Simulation summary

crystal & case & functional & remark & result \\
\hline
fluorine substituting for oxygen in amorphous indium gallium zinc oxide (In:Ga:Zn = 3:1:2) & at an O site with original In–O bond lengths of 2.03, 2.05 and 2.08 Å, E$_F$ at the CBM, referenced to ½F$_2$ and ½O$_2$ & r²SCAN & a learned potential made the glass; not checked against measurements; one site in one model; in a larger cell the conduction band may take its electrons & formation energy in charge state -1 1.03 eV \\
gas-phase reaction Se(SiMe3)2 + H2O → Se(SiMe3)(OH) + SiHMe3 & - & ωB97M(2)//PBE0-D3(BJ) & not checked against measurements & heat of reaction at 298 K (ΔH, negative if exothermic) 191.9 kJ/mol \\
gas-phase reaction AlH2(NEt2) → AlH + HNEt2 & - & ωB97M(2)//PBE0-D3(BJ) & not checked against measurements & heat of reaction at 298 K (ΔH, negative if exothermic) 204.8 kJ/mol \\
acetic acid adsorbed on bare NiSi(010), in the setting Pnma, whose b is the shortest axis & coverage 0.89 per nm², reacted: split into C2H3O (on Ni and Si) and OH (on Si), 1 C-O bond opened & rev-vdW-DF2 & not checked against measurements; the thin slab distorts; the surface is metastable, as it has a lower form; other products may be lower & energy change on reactive adsorption of the gas-phase molecule (negative if exothermic) -2.49 eV \\
Cl_O in amorphous In-Ga oxide (In:Ga = 1:1) & in place of an O atom that had two Ga neighbors at 1.84 and 1.86 Å and one In neighbor at 2.08 Å & HSE & a learned potential made the glass; not checked against measurements; one site in one model; the ion has left its site, so it's more like an interstitial near a neutral vacancy; includes a lasting rearrangement of the glass & (−/+) CTL below the CBM -1.09 eV \\
intermediate in the aqueous oxidation of the Ge-Si bond of Ge(SiH3)(OH)2-SiH3 (a cluster model of SiGe) by HO2⁻ & 4 further explicit waters, etchant at 1 mol/L, multistep oxidation; at this point: with the bond whole & ωB97M-V/SMD//B3LYP-D4 & - & Ge(central)–Si(leaving) Wiberg index 0.87; IAO atomic charge at the Ge centre 0.76 e; IAO charge on the leaving Si 0.56 e \\
amorphous SiO$_2$ with 4.1 OH/nm² & reaction C2F3O2* + H* → CF3COOH at a full inhibitor layer of CF3COOH (bound by CF3COOH + OH* → C2O2F3* + H2O; 3.4 per nm²), in-plane cell area 1.45 nm² & transition-state theory on rev-vdW-DF2//r2SCAN+rVV10 & r2SCAN+rVV10 missed its lab check on layers' densities and losses; a lower path may exist; one patch of a glass that a learned potential made; the adsorbed product is no minimum; the loss may only thin the layer; the products lie above the transition state; the slab has a lower form & log₁₀ of the net reaction rate per surface site (s⁻¹) at 150 °C, side reactions ignored 5.5; log₁₀ of the net reaction rate per surface site (s⁻¹) at 250 °C, side reactions ignored 7.8; log₁₀ of the net reaction rate per surface site (s⁻¹) at 350 °C, side reactions ignored 8.8; log₁₀ of the net reaction rate per surface site (s⁻¹) at 450 °C, side reactions ignored 9.4 \\
aqueous SiF$_3$-OSi(OH)F$_2$ + H$_3$PO$_4$ reaction (Si–O cleavage, SiO$_2$ cluster model) & associative attack at 1 molar etchant, with 3 more water molecules included explicitly & PBE0-D3(BJ)/SMD//B3LYP-D4 & this method missed its lab check & G(reactant complex) − G(separated reactants) at 25 °C 1.1 kJ/mol; free energy of intermediate 1 (adduct) at 25 °C with respect to the separated reactants -14.2 kJ/mol; Gibbs free energy change ΔG on going from the separated reactants to the second TS (Si–O bond formation) at 25 °C 14.1 kJ/mol; Gibbs free energy of the second intermediate (adduct) relative to the separated reactants at 25 °C 15.0 kJ/mol; TS3 free energy vs. free reactants (H transfer with Si-O bond rupture, 25 °C) 38.3 kJ/mol; product-complex free energy at 25 °C, referenced to the free reactants 21.2 kJ/mol \\